Simulation summary

Na4Y3AsS8 (R-3m); r²SCAN; nearest-neighbour bond length d(As–S): 2.64 Å; nearest-neighbour bond length d(Y–S): 2.73 Å; nearest-neighbour bond length d(Na–S): 2.88 Å
hexagonal LaSF (lanthanum fluorosulfide) (P63/mmc); r²SCAN; nearest-neighbour bond length d(La–F): 2.41 Å; nearest-neighbour bond length d(La–S): 3.10 Å
cubic Au3Dy3Sb4 (I-43d); r²SCAN; nearest-neighbour bond length d(Au–Sb): 2.78 Å; nearest-neighbour bond length d(Dy–Au): 3.02 Å
Sr3InN (C2/m); r2SCAN+rVV10; nearest-neighbour bond length d(Sr–N): 2.35 Å; dNN(In–In): 2.86 Å
tetragonal GaCa (I4/mmm); r²SCAN; dNN(Ga–Ga): 2.72 Å; nearest-neighbour bond length d(Ca–Ga): 3.15 Å
trigonal NpAg2Cs3Br9 (P-3m1); r2SCAN+rVV10; nearest-neighbour bond length d(Ag–Br): 2.70 Å; nearest-neighbour bond length d(Np–Br): 2.77 Å; nearest-neighbour bond length d(Cs–Br): 3.67 Å
Pt3InO6 (Cmmm); r²SCAN; nearest-neighbour bond length d(Pt–O): 1.97 Å; nearest-neighbour bond length d(In–O): 2.26 Å
monoclinic SnAu6Ag2 (C2/m); r²SCAN; nearest-neighbour bond length d(Ag–Au): 2.85 Å; dNN(Au–Au): 2.88 Å; nearest-neighbour bond length d(Au–Sn): 2.92 Å
cubic CaSrCs2I6 (Fm-3m); r2SCAN+rVV10; nearest-neighbour bond length d(Ca–I): 3.05 Å; nearest-neighbour bond length d(Sr–I): 3.18 Å; nearest-neighbour bond length d(Cs–I): 4.41 Å
orthorhombic SnLa (Cmmm); r²SCAN; dNN(Sn–Sn): 3.12 Å; nearest-neighbour bond length d(La–Sn): 3.45 Å
orthorhombic C10H10Cl4N6Zn (Cmc21); r2SCAN+rVV10; nearest-neighbour bond length d(N–H): 1.02 Å; nearest-neighbour bond length d(C–H): 1.08 Å; nearest-neighbour bond length d(C–N): 1.32 Å; nearest-neighbour bond length d(Zn–Cl): 2.24 Å; nearest-neighbour bond length d(H–Cl): 2.31 Å
hexagonal Al6LaCa2 (P6/mmm); r²SCAN; dNN(Al–Al): 2.64 Å; nearest-neighbour bond length d(Ca–Al): 3.27 Å; nearest-neighbour bond length d(La–Al): 3.29 Å
orthorhombic AlPSe4 (I222); r2SCAN+rVV10; nearest-neighbour bond length d(P–Se): 2.22 Å; nearest-neighbour bond length d(Al–Se): 2.40 Å
Na2AgP4O12 (C2/c); r²SCAN; nearest-neighbour bond length d(P–O): 1.48 Å; nearest-neighbour bond length d(Ag–O): 2.12 Å; nearest-neighbour bond length d(Na–O): 2.26 Å
orthorhombic LiNa2CsF4 (Cmcm); r²SCAN; nearest-neighbour bond length d(Li–F): 1.83 Å; nearest-neighbour bond length d(Na–F): 2.28 Å; nearest-neighbour bond length d(Cs–F): 2.97 Å
orthorhombic Ni3Tm2Si5 (Ibam); r²SCAN; nearest-neighbour bond length d(Ni–Si): 2.24 Å; nearest-neighbour bond length d(Tm–Si): 2.82 Å